{"formula": "Ir(111) surface with a 1/4 ML (2×2) oxygen overlayer in fcc hollow sites", "case": "Ta atom (in C10H28N5Ta; bonded to 5 N, and to O of the surface) of reacted Ta(NMe2)5 (split into C10H28N5Ta (on Ir and O) and 2 × H (on Ir)), θ = 0.98 nm⁻²", "xc": "r2SCAN+rVV10", "remark": "other products may be lower", "d_min(Ta–N) [angstrom]": 2.00, "largest bonded Ta–N distance [angstrom]": 2.44, "distance from adsorbate Ta to the bonded surface O atom [angstrom]": 1.99, "z coordinate relative to the highest non-hydrogen atom of the slab without adsorbate [angstrom]": 2.4}
{"formula": "bare cubic TaN(100), distorted", "case": "surface Ta atom (bonded to 5 N, and to N of the adsorbate; 0.6 Å below the adsorbate-free surface's top heavy atom) beside intact adsorbed SiMe3(NMe2), coverage 0.65 per nm²", "xc": "r2SCAN+rVV10", "remark": "the thin slab distorts; the surface is metastable, as it has a lower form; at best metastable, as a reacted form is lower", "d_min(Ta–N) [angstrom]": 2.18, "largest bonded Ta–N distance [angstrom]": 2.30, "surface–adsorbate Ta–N bond length [angstrom]": 2.46}
{"formula": "clean Si(100)-p(2×2) surface with asymmetric dimers", "case": "Ta atom (in C8H24N4Ta; bonded to 4 N, and to Si of the surface) of reacted Ta(NMe2)5 (split into C6H18N3Ta (on Si) and 2 × C2H6N (on Si)), θ = 0.85 nm⁻²", "xc": "r2SCAN+rVV10", "remark": "other products may be lower", "d_min(Ta–N) [angstrom]": 1.94, "largest bonded Ta–N distance [angstrom]": 2.70, "distance from adsorbate Ta to the bonded surface Si atom [angstrom]": 2.65, "z coordinate relative to the highest non-hydrogen atom of the slab without adsorbate [angstrom]": 2.3}
{"formula": "adsorbate-free Rh(111)", "case": "Ta atom (in C8H24N4Ta; bonded to 4 N, and to Rh of the surface) of reacted Ta(NMe2)5 (split into C8H24N4Ta (on Rh) and C2H6N (on Rh)), θ = 1.01 nm⁻²", "xc": "r2SCAN+rVV10", "remark": "other products may be lower", "d_min(Ta–N) [angstrom]": 2.04, "largest bonded Ta–N distance [angstrom]": 2.34, "distance from adsorbate Ta to the bonded surface Rh atom [angstrom]": 2.47, "z coordinate relative to the highest non-hydrogen atom of the slab without adsorbate [angstrom]": 2.4}